Computed values

Formula  Symmetry  Case  Method  Remark  Result
chalcopyrite As2BeGe  -  H interstitial defect (H_i)  r²SCAN, against HSE06's band edges  -  donor level below the CBM 0.34 eV; acceptor energy level EA measured from the top of the valence band 0.95 eV; depth of the defect's deepest level from the nearer band edge 0.34 eV; E_f(H_i⁺) at the VBM referenced to H2(g) 1.48 eV
As7Cu23HgS32Te  No. 111  -  a learned potential, on a structure that the potential relaxed and DFT didn't  -  equilibrium volume V0 from ML force field relaxation only (no DFT relaxation) 18.49 Å3/atom; MLIP formation energy (MLIP-relaxed structure, no DFT relaxation) -0.253 eV/atom; MLIP energy above competing phases (MLIP-relaxed structure, no DFT relaxation) 32 meV atom⁻¹
AgBaS2ScSe  No. 11  -  a fit to the RPA's screening (on r²SCAN's bands)  -  range-separation parameter of the model dielectric function 1.28 Å⁻¹
AuMo8Na15O32  No. 12  (001) facet, another cut  r2SCAN meta-GGA  -  surface formation energy 0.56 J/m2
Cd5Mg2S9Zn2  No. 5  Al at the Zn position (Al_Zn)  a hydrogen-like model (on r²SCAN+rVV10's band mass)  a hydrogen-like estimate  donor level below the CBM 0.04 eV; depth of the defect's deepest level from the nearer band edge 0.04 eV
CaBAsO5  P21/c  neutral O vacancy  r2SCAN meta-GGA  -  total magnetic moment difference (cell with one vacancy minus perfect cell) 0.00 Bohr magnetons
CScV  No. 12  -  r2SCAN meta-GGA  -  average volume per atom 13.7 Å3/atom
YMg16Si7O31F  R3m  -  r²SCAN0  -  E_form -3.11 eV/atom